HSE06 run on monoclinic ZrO2 in P21/c, Ge on Zr's site next to La on Zr's site, charge 0, spin 1/2, about C1 symmetry, nucleus: Zr with 7 O at 2.06 to 2.21 Å, 2.18 Å from the atom with the most spin (remark: a lower, rearranged state exists; the isotropic part is numerically unsure by about 3 MHz; the isotropic part lacks core polarization) finished: a_iso(⁹¹Zr) = 6.37 MHz